Crystal; Space group; Method; Result
(C2H6O2Se)(CH4O2Se); P1; r2SCAN+D4; formation energy per atom -0.4 eV/atom
Na5Al4F17; Imm2; r2SCAN; formation energy per atom -3.5 eV/atom
Hf4Ni4Ir3Pt5; Cmmm; r2SCAN; "crystallographic density D_x 17.56 g/cm^3; energy above the convex hull of competing phases 28 meV atom⁻¹; cohesive energy E_c 6.72 eV/atom; N(E_F) 0.46 per eV per atom"
TlAsTe2; P-3m1; r2SCAN+rVV10; net spin moment 0.0 μB per atom